bare W(110), W atom (in C4O4W; bonded to 4 C, and to 2 W of the surface) of the adsorbed product of the step W(CO)5* → W(CO)4* + CO* (earlier: W(CO)6 dissociates at its bond to CO), coverage 0.88 per nm² by r²SCAN ΔSCF on r²SCAN+rVV10 geometries (remark: its lab check passed, but had no case like this; the product may have lower forms; less sure for a transition metal in a compound) -> binding energy of the W 4f7/2 photoemission line (zero at the Fermi level, calibrated using one measured line) 31.17 eV, tungsten 4f7/2 core-electron binding energy shift (ΔCEBE) from the same level in the substrate -0.22 eV, initial-state component of the W 4f7/2 binding energy shift with respect to the substrate line -0.15 eV, final-state term of ΔEB(W 4f7/2) relative to the substrate peak -0.07 eV